DFT results

| formula | symmetry | case | functional | remark | upper cutoff frequency for 50% of the cumulative phonon thermal conductivity [THz] | cutoff phonon mean free path for 50% accumulation of κ<sub>lat</sub> [nm] |
|---|---|---|---|---|---|---|
| α-Ga2O3 | R-3c | interstitial F, charge -1, no free-carrier scattering, 1e20 defects/cm³, 300 K, relaxation-time approximation | PBEsol (partly with r²SCAN force constants) + T-matrix and Boltzmann transport | the same calculation in r2SCAN missed its lab check on dopants that give free carriers; the defect's scattering is probably a little low | 2.4 | 65 |
| 3C-carborundum | F-43m | W dopant on a Si site (WSi), charge state 0, 2 unpaired spins, defect concentration 1e20 cm⁻³, at 300 K in the relaxation time approximation | r²SCAN + T-matrix and Boltzmann transport | this method missed its lab check; leaves out scattering by the defect's spin or reorientation | 6.2 | 110 |